WVS3Se (No. 156), neutral Se self-interstitial (Se_i), cell size N_atoms = 36 by r²SCAN+D3(BJ) → displacement d_max of the most displaced host atom 0.776 Å
TaNb2SiC4 (No. 156), neutral antisite Ta on the Si sublattice (TaSi), vs. pure elements, 32 atoms/cell by r2SCAN meta-GGA → defect formation energy -0.5 eV